Computed values

missing Ge atom close to the SiO2/Ge(001) heterointerface, 7.7 Å into the Ge from interface 1, at a site bonded to 4 Ge by HSE06 (remark: one site in one model; shallow levels aren't counted) → stable charge state at the Ge VBM -1 e, equilibrium defect charge for the Fermi level at EC of Ge -3 e
interstitial H near the interface of pseudomorphic Ge on Si(001), 7.3 Å into the Ge from interface 1, bonded to 2 Ge at charge +1, bonded to 1 Ge at charge -1 by HSE06 (remark: one site in one model; shallow levels aren't counted) → stable charge state at the Ge VBM 1 e, equilibrium defect charge for the Fermi level at EC of Ge -1 e